β-Ga2O3 in C2/m, no. 12, Ga-site Tc, ground-state configuration in each charge state
functional: DFT (r2SCAN)
remark: the supercell may bias an open shell's anisotropy; not checked against measurements
gradient of formation energy against tensile biaxial strain, (001) plane, charge +1, p-type limit (E$_{F}$ at VBM): -57 meV/%
rate of change of formation energy with axial tensile strain, stress applied along [100] only, charge +1, electron chemical potential at the valence band maximum: -3 meV/%

β-Si$_{3}$N$_{4}$, Si vacancy (V$_\text{Si}$), in its lowest form at each charge
functional: DD-r2SCAN
remark: the supercell may bias an open shell's anisotropy; not checked against measurements
gradient of formation energy against tensile biaxial strain, (001) plane, charge -1, p-type limit (E$_{F}$ at VBM): 84 meV/%
rate of change of the formation energy with uniaxial-stress tensile strain along [100], q = -1, Fermi energy at the valence band edge, lowest value over orientations: -57 meV/%
max. dE_f/dε over orientations (uniaxial stress ∥ [100], tensile ε > 0, q = -1, E$_{F}$ = E$_{VBM}$): 110 meV/%

rutile GeO$_{2}$, Ru incorporated on the Ge sublattice (Ru$_\text{Ge}$), in its lowest form at each charge
functional: hybrid DFT (HSE06)
remark: the supercell may bias an open shell's anisotropy; not checked against measurements
dE_f/dε for biaxial strain in the (001) plane, tension positive, q = 0: -26 meV/%
dE_f/dε (uniaxial stress ∥ [100], tensile ε > 0, q = 0): -7 meV/%

alpha-Al$_{2}$O$_{3}$, pair made of N incorporated on the O sublattice and Cu at an interstitial site (N$_\text{O}$–Cu$_\text{i}$), in its lowest form at each charge
functional: DD-r2SCAN
remark: the supercell may bias an open shell's anisotropy; not checked against measurements
gradient of formation energy against tensile biaxial strain, (001) plane, charge +1, p-type limit (E$_{F}$ at VBM): -74 meV/%
rate of change of the formation energy with uniaxial-stress tensile strain along [100], q = +1, Fermi energy at the valence band edge, lowest value over orientations: -47 meV/%
max. dE_f/dε over orientations (uniaxial stress ∥ [100], tensile ε > 0, q = +1, E$_{F}$ = E$_{VBM}$): -1 meV/%

InGaZnO4 in P2/m, vacancy of In, with its cations ordered, in its lowest form at each charge
functional: hybrid DFT (HSE06)
remark: a doubtful state; the supercell may bias an open shell's anisotropy; not checked against measurements
dE_f/dε for biaxial strain in the (001) plane, tension positive, q = 0: 75 meV/%
dE_f/dε (uniaxial stress ∥ [100], tensile ε > 0, q = 0): 26 meV/%

alpha-quartz SiO$_{2}$, Mg incorporated on the Si sublattice (Mg$_\text{Si}$), in its lowest form at each charge
functional: HSEsol
remark: the supercell may bias an open shell's anisotropy; not checked against measurements
gradient of formation energy against tensile biaxial strain, (001) plane, charge -1, p-type limit (E$_{F}$ at VBM): -75 meV/%
rate of change of the formation energy with uniaxial-stress tensile strain along [100], q = -1, Fermi energy at the valence band edge, lowest value over orientations: -52 meV/%
max. dE_f/dε over orientations (uniaxial stress ∥ [100], tensile ε > 0, q = -1, E$_{F}$ = E$_{VBM}$): 0 meV/%

monoclinic HfO2 in P21/c, Si on Hf's site next to interstitial N, in its lowest form at each charge
functional: DFT (r2SCAN)
remark: the supercell may bias an open shell's anisotropy; not checked against measurements
gradient of formation energy against tensile biaxial strain, (001) plane, charge +2, p-type limit (E$_{F}$ at VBM): -102 meV/%
rate of change of formation energy with axial tensile strain, stress applied along [100] only, charge +2, electron chemical potential at the valence band maximum: 64 meV/%

sinoite (Si$_{2}$N$_{2}$O), Co incorporated on the Si sublattice (Co$_\text{Si}$), in its lowest form at each charge
functional: hybrid DFT (HSE06)
remark: the supercell may bias an open shell's anisotropy; not checked against measurements
gradient of formation energy against tensile biaxial strain, (001) plane, charge -2, p-type limit (E$_{F}$ at VBM): -237 meV/%
rate of change of formation energy with axial tensile strain, stress applied along [100] only, charge -2, electron chemical potential at the valence band maximum: -130 meV/%

ordered Hf$_{0.5}$Zr$_{0.5}$O$_{2}$ in Pc, pair made of W incorporated on the Hf sublattice and H at an interstitial site (W$_\text{Hf}$–H$_\text{i}$), an ordered alloy, in its lowest form at each charge
functional: hybrid DFT (HSE06)
remark: the supercell may bias an open shell's anisotropy; not checked against measurements
gradient of formation energy against tensile biaxial strain, (001) plane, charge -1, p-type limit (E$_{F}$ at VBM): 10 meV/%
rate of change of formation energy with axial tensile strain, stress applied along [100] only, charge -1, electron chemical potential at the valence band maximum: 36 meV/%

monoclinic ZrO$_{2}$, Ni incorporated on the Zr sublattice (Ni$_\text{Zr}$), in its lowest form at each charge
functional: hybrid DFT (HSE06)
remark: the supercell may bias an open shell's anisotropy; not checked against measurements
gradient of formation energy against tensile biaxial strain, (001) plane, charge -2, p-type limit (E$_{F}$ at VBM): -55 meV/%
rate of change of formation energy with axial tensile strain, stress applied along [100] only, charge -2, electron chemical potential at the valence band maximum: -75 meV/%

MgO in Fm-3m, Li on Mg's site next to a vacancy of O, in its lowest form at each charge
functional: DFT (r2SCAN)
remark: the supercell may bias an open shell's anisotropy; not checked against measurements
lower bound over defect orientations of the formation energy change per unit tensile biaxial strain in the (001) plane, defect charge 0: -24 meV/%
maximum dE_f/dε over defect orientations for biaxial tensile strain in the (001) plane, charge state 0: -6 meV/%
rate of change of the formation energy with uniaxial-stress tensile strain along [110], q = 0, lowest value over orientations: -12 meV/%
rate of change of the formation energy with uniaxial-stress tensile strain along [110], q = 0, highest value over orientations: -3 meV/%

bixbyite In$_{2}$O$_{3}$ in Ia-3, Pd incorporated on the In sublattice (Pd$_\text{In}$), in its lowest form at each charge
functional: DFT (r2SCAN)
remark: the supercell may bias an open shell's anisotropy; not checked against measurements
lower bound over defect orientations of the formation energy change per unit tensile biaxial strain in the (001) plane, defect charge 0: 2 meV/%
maximum dE_f/dε over defect orientations for biaxial tensile strain in the (001) plane, charge state 0: 53 meV/%
rate of change of the formation energy with uniaxial-stress tensile strain along [110], q = 0, lowest value over orientations: -10 meV/%
rate of change of the formation energy with uniaxial-stress tensile strain along [110], q = 0, highest value over orientations: 41 meV/%

rutile SnO$_{2}$ in P4$_{2}$/mnm, pair made of Al incorporated on the Sn sublattice and the O vacancy (Al$_\text{Sn}$–V$_\text{O}$), in its lowest form at each charge
functional: DD-r2SCAN
remark: the supercell may bias an open shell's anisotropy; not checked against measurements
gradient of formation energy against tensile biaxial strain, (001) plane, charge +2, p-type limit (E$_{F}$ at VBM): 92 meV/%
rate of change of the formation energy with uniaxial-stress tensile strain along [100], q = +2, Fermi energy at the valence band edge, lowest value over orientations: 16 meV/%
max. dE_f/dε over orientations (uniaxial stress ∥ [100], tensile ε > 0, q = +2, E$_{F}$ = E$_{VBM}$): 20 meV/%

cubic Y$_{2}$O$_{3}$, pair made of the O vacancy and the O vacancy (V$_\text{O}$–V$_\text{O}$), in its lowest form at each charge
functional: DFT (r2SCAN)
remark: the supercell may bias an open shell's anisotropy; not checked against measurements
(dE_f/dε_∥)_min over orientations, (001) biaxial strain, tension positive, q = -1, E$_{F}$ = E$_{VBM}$: -61 meV/%
upper bound over defect orientations of the formation energy change per unit tensile biaxial strain in the (001) plane, charge -1, Fermi level at VBM: -28 meV/%
rate of change of the formation energy with uniaxial-stress tensile strain along [110], q = -1, Fermi energy at the valence band edge, lowest value over orientations: -24 meV/%
max. dE_f/dε over orientations (uniaxial stress ∥ [110], tensile ε > 0, q = -1, E$_{F}$ = E$_{VBM}$): -1 meV/%

zircon (ZrSiO$_{4}$), Si vacancy (V$_\text{Si}$), in its lowest form at each charge
functional: hybrid DFT (HSE06)
remark: the same atoms are lower as another defect; a doubtful state; the supercell may bias an open shell's anisotropy; not checked against measurements
dE_f/dε for biaxial strain in the (001) plane, tension positive, q = 0: -117 meV/%
rate of change of the formation energy with uniaxial-stress tensile strain along [100], q = 0, lowest value over orientations: -65 meV/%
rate of change of the formation energy with uniaxial-stress tensile strain along [100], q = 0, highest value over orientations: -47 meV/%

rhombohedral LaAlO$_{3}$ in R-3c, La vacancy (V$_\text{La}$), in its lowest form at each charge
functional: DD-r2SCAN
remark: rough, as the host's stress is far from linear; the supercell may bias an open shell's anisotropy; not checked against measurements
gradient of formation energy against tensile biaxial strain, (001) plane, charge -2, p-type limit (E$_{F}$ at VBM): 56 meV/%
rate of change of the formation energy with uniaxial-stress tensile strain along [100], q = -2, Fermi energy at the valence band edge, lowest value over orientations: -62 meV/%
max. dE_f/dε over orientations (uniaxial stress ∥ [100], tensile ε > 0, q = -2, E$_{F}$ = E$_{VBM}$): 51 meV/%